Simulation summary

According to r2SCAN, the Si(001)/Mo2C interface has an areal energy density of the interface of 1.06 J/m2.
According to r2SCAN, the Ge(111)/Y interface has an areal energy density of the interface of -3.67 J/m2.